{"formula": "CrFe16Mo3Rh4", "sg": "P-43m", "xc": "DFT-PBEsol", "remark": "doubtful", "formation energy [eV per atom]": -0.05}
{"formula": "N4Ti2VZr", "sg": "R-3m", "xc": "DFT-r2SCAN", "density of states within about 0.2 eV of the Fermi level [states/eV per atom]": 0.468}
{"formula": "Al2CdSc", "sg": "I4/mmm", "xc": "r2SCAN-L", "formation energy [eV per atom]": -0.31}
{"formula": "Ca2Ag", "sg": "I4/mmm", "case": "Li substituting for Ag, 1 in 9", "xc": "DFT-r2SCAN", "lattice constant a [Å]": 3.731, "lattice constant c [Å]": 13.43, "mean distance from the doped site to its 8 nearest neighbours [Å]": 3.281, "change in volume per atom [%]": 1.255}
{"formula": "CaPbZn", "sg": "P63mc", "case": "(10-10) face, 12.2 Å film", "xc": "DFT-HSE06", "density of states within about 0.2 eV of the Fermi level [states/eV per atom]": 0.327}
{"formula": "tetragonal KN3", "sg": "I4/mcm", "xc": "DFT-r2SCAN", "calculated band gap [eV]": 4.66}
{"formula": "ZrTiTe4", "sg": "P2/m", "case": "Li substituting for Ti, 1 in 4", "xc": "r2SCAN+rVV10", "substitution energy [eV]": 1.86}
{"formula": "AuSbSr2", "sg": "Fm-3m", "case": "neutral Au vacancy, 32-atom cell", "xc": "DFT-HSE06", "largest spin moment on one atom [μB]": 0.033}
{"formula": "Ir2Si2TaZr", "sg": "P21/m", "case": "Ge substituting for Si (9-fold site), 1 in 8", "xc": "HSEsol", "remark": "doubtful: the cell isn't fully relaxed", "density of states within about 0.4 eV of the Fermi level [states/eV per atom]": 0.354}
{"formula": "AgZnPSO3", "sg": "P1", "xc": "LMBJ", "calculated band gap [eV]": 3.68}
{"formula": "Ag8Al", "sg": "I4/mmm", "case": "(100) face, 4.3 Å film", "xc": "DFT-HSE06", "calculated band gap [eV]": 0.00}
{"formula": "SSe5Sn2Ta", "sg": "P3m1", "case": "Ga substituting for Sn (next to 6 Se), 1 in 8", "xc": "optB88-vdW", "density of states within about 0.4 eV of the Fermi level [states/eV per atom]": 0.310}